When Ba8CrZn7As8F8 (I-4m2) is calculated with r²SCANh, the formation energy per atom is -2.14 eV atom⁻¹.
As measured, CdGeP2 (I-42d) has a formation enthalpy of -97.2 kJ/mol. When chalcopyrite CdGeP2 (I-42d) is calculated with HSE06+D3, the formation energy per atom is -0.13 eV atom⁻¹.
When L10 AgPd (P4/mmm) is calculated with DFT-r2SCAN, the formation energy per atom is -0.06 eV atom⁻¹.
We ran DFT-r2SCAN on Fe7Pd6 (Pbam) and found that its formation energy per atom is -0.05 eV atom⁻¹.
When CdCN2 (R-3m) is calculated with B3LYP, the formation energy per atom is 0.09 eV atom⁻¹.
When In8AuCu7Te16 (I-4) is calculated with HSEsol, the formation energy per atom is -0.39 eV atom⁻¹.
When IrFeBr6 (P-31c) is calculated with r²SCAN+U+rVV10, the formation energy per atom is -0.53 eV atom⁻¹.
When TiGeSi (C2/c) is calculated with DFT (LDA), the formation energy per atom is -0.57 eV atom⁻¹.
When CsNaTiO3 (Cmcm) is calculated with DFT-r2SCAN, the formation energy per atom is -2.66 eV atom⁻¹.
We ran DFT-r2SCAN on Pd5MnS (P4/mmm) and found that its formation energy per atom is -0.36 eV atom⁻¹.
When Sn6CrLa17O36 (P1) is calculated with DFT-r2SCAN, the formation energy per atom is -3.06 eV atom⁻¹.
When ScSbS3 (R3m) is calculated with optB86b-vdW, the formation energy per atom is -1.12 eV atom⁻¹.